Computed values

Formula & Symmetry & System & Functional & Substitutional energy [eV] \\
\hline
Si2GeSn & Pmm2 & antimony dopant on a tin site (next to 2 Ge and 2 Sn), 1 in 8 & DFT-LDA & 0.44 \\